Simulation summary

Crystal & Space group & Case & Theory & Remark & Result \\
\hline
rhombohedral AgCu$_6$ & R$\bar{3}$ & - & PET-MAD-S 1.6 (machine-learned potential) & - & wavenumber of the lowest-lying optical phonon at the Brillouin zone centre (negative if imaginary) 113.5 cm^-1 \\
In2Ga6P7As & R3m & Hg substituting for Ga (site 6 of 6), 1 in 18 & r²SCAN+SOC & doubtful: it includes the strain energy of another functional's geometry & ΔE$_{sub}$ 1.88 eV \\
(11$\bar{2}$0) rhombohedral Mg$_2$YCu$_2$Ge$_2$ surface & R$\bar{3}$m & 10.5 Å thick layer & PBEsol & - & surface energy σ 1.23 J/m^2 \\
RbK2Br3 & P1 & - & r²SCAN+D4 & - & ΔH$_{mix}$ relative to RbBr (R3m) and KBr (R3m) 4.756 meV atom⁻¹ \\
tetragonal TaIr$_2$ & I4$_1$/amd & - & r2SCAN & - & cell parameter a 3.893 angstrom; c lattice constant 24.10 angstrom; crystallographic density D$_x$ 20.57 g/cm³; mean nearest-neighbour (NN) spacing 2.721 angstrom; separation of the closest pair of atoms 2.704 angstrom \\
(11$\bar{2}$0) rhombohedral Ti$_6$WO$_{12}$ surface & R$\bar{3}$ & 9.0 Å thick layer & HSE06 & doubtful: it includes the strain energy of another functional's geometry & surface energy σ 0.77 J/m^2 \\
SrCaSi4 & I-4m2 & (100) surface, 4.3 Å film & HSE06 & - & D(E) averaged from about 0.2 eV below to about 0.2 eV above E$_F$ 0.492 states/eV per atom \\
(10$\bar{1}$0) trigonal Pd$_2$NiSb$_6$ surface & P$\bar{3}$1m & 22.9 Å thick layer & PBEsol & - & surface energy σ 0.81 J/m^2 \\
(110) tetragonal Y$_5$PdAl$_4$ surface & P4/mmm & 10.0 Å thick layer & PBEsol & - & work function 3.41 eV \\
Ge2Si & P-3m1 & (10-10) surface, 3.4 Å film, hydrogen-capped & HSE06 & - & calculated lowest direct band-gap energy E$_{dir}$ 3.078 eV \\
cubic CaNi$_3$O$_4$ & Pm$\bar{3}$n & neutral Ni vacancy defect, relative to the pure elements, supercell of 32 atoms & LDA & doubtful: it includes the strain energy of another functional's geometry & formation energy 2.05 eV \\
(0001) hexagonal Au$_2$In$_3$ surface & P6$_3$/mmc & 6.6 Å thick layer & r2SCAN & - & mean nearest-neighbour (NN) spacing 2.777 angstrom; slab thickness between the outermost nuclei 4.550 angstrom; separation of the closest pair of atoms 2.734 angstrom \\
tetragonal Ti$_8$N$_4$O & P$\bar{4}$m2 & neutral Ti vacancy defect (next to 1 N and 2 O), 26 atoms per supercell & revTPSS & - & D(E) averaged from about 0.4 eV below to about 0.4 eV above E$_F$ 0.591 states/eV per atom \\
triclinic Y$_6$As$_2$PTe$_3$ & P$\bar{1}$ & - & PBEsol & - & D(E) averaged from about 0.4 eV below to about 0.4 eV above E$_F$ 0.341 states/eV per atom \\
trigonal Rb$_2$OsF$_6$ & P$\bar{3}$m1 & neutral Rb vacancy defect, 27 atoms per supercell & M06-SX & - & total magnetization of the cell 7 μ_B \\
monoclinic ScVP$_2$O$_8$ & C2/m & - & HSE06 & - & calculated bandgap energy 3.39 eV \\
tetragonal Mo$_2$Ni & I4/mcm & - & r2SCAN & - & D(E) averaged from about 0.2 eV below to about 0.2 eV above E$_F$ 0.980 states/eV per atom \\
tetragonal Ti$_6$RuFe & I4/mmm & - & PET-OMat-S (machine-learned potential) & - & average volume per atom 15.5 Å³ per atom \\
(11$\bar{2}$0) rhombohedral ordered K$_{2.5}$Li$_{0.5}$Sb surface & R$\bar{3}$m & 11.9 Å thick layer & HSE06 & - & ionisation energy 3.00 eV \\
orthorhombic Rb$_2$TiSb$_2$ & Ibam & - & PET-OMat-S (machine-learned potential) & - & G$_H$ 5.92 GPa; Young's modulus (Voigt–Reuss–Hill average) 15.77 GPa; Hill-averaged Poisson ratio 0.331; longitudinal acoustic velocity (polycrystalline average) 2.522 km s⁻¹; isotropic aggregate V$_S$ 1.267 km s⁻¹; Debye temperature from elastic constants 122.1 K \\
VMnRuCo & F-43m & (110) surface, 4.1 Å film & PBEsol & doubtful & surface energy σ 2.59 J/m^2 \\
Cr2B & - & (010) film, about 7 Å thick, with Fe for the outermost Cr & PBEsol & - & net magnetic moment μ 0.08 μ_B/atom \\
(001) orthorhombic AuSn surface & Pnma & 11.1 Å thick layer & PBEsol & - & D(E) averaged from about 0.4 eV below to about 0.4 eV above E$_F$ 0.464 states/eV per atom \\
orthorhombic Ca$_3$Pt$_3$Ni$_2$PdGe$_6$ & F222 & - & PBEsol & - & longitudinal acoustic velocity (polycrystalline average) 4.116 km s⁻¹; isotropic aggregate V$_S$ 1.903 km s⁻¹; Debye temperature from elastic constants 244.8 K \\
Hf2S3Se & P3m1 & Cl substituting for S (site 1 of 3), 1 in 12 & r²SCAN+D3(BJ) & - & cell parameter a 3.638 angstrom; c lattice constant 11.95 angstrom; average distance from the impurity site to the 3 nearest atoms 2.657 angstrom; change in cell volume per atom -0.295 % \\
orthorhombic Cu$_4$Mg$_2$SiGeSe$_4$S$_4$ & Amm2 & - & PBEsol & - & hole eff. mass (directional harmonic avg.) 0.369 mₑ; ΔH$_{mix}$ relative to Cu$_4$Mg$_2$SiGeS$_8$ (Amm2) and Cu$_4$Mg$_2$SiGeSe$_8$ (Amm2) 5.525 meV atom⁻¹ \\
B2 ruthenium aluminide & Pm$\bar{3}$m & Cu substituting for Al, 1 out of 16 & HSE06 & - & D(E) averaged from about 0.4 eV below to about 0.4 eV above E$_F$ 0.618 states/eV per atom \\
tetragonal NiHfAs$_2$ & P4/nmm & - & LDA & - & wavenumber of the lowest-lying optical phonon at the Brillouin zone centre (negative if imaginary) 68.25 cm^-1 \\
(100) orthorhombic CuGe$_2$P$_3$ surface & Imm2 & 7.6 Å thick layer & MS1 & - & electron affinity 5.02 eV \\
Mg$_5$PdAg$_4$ & - & (101)-cut slab, around 13 Å thick, {510} surface in the parent cubic setting, substitutional Cu on the outermost Ag sites & HSE06 & - & calculated bandgap energy 0.00 eV \\
monoclinic NbAsSe$_5$ & P2$_1$/m & - & rVV10 & - & wavenumber of the lowest-lying optical phonon at the Brillouin zone centre (negative if imaginary) 45.66 cm^-1 \\
Mg3PtAl3Ge2 & P-62m & (10-10) surface, 17.5 Å film & LDA & doubtful: it includes the strain energy of another functional's geometry & surface energy σ 1.05 J/m^2 \\